When orthorhombic LaNi2ScSi4 in Amm2, No. 38 is calculated with r²SCAN, the states at the Fermi level is 0.36 per eV per atom.
When Hf2NbSn in P4/mmm is calculated with r²SCAN, the states at the Fermi level is 0.63 per eV per atom.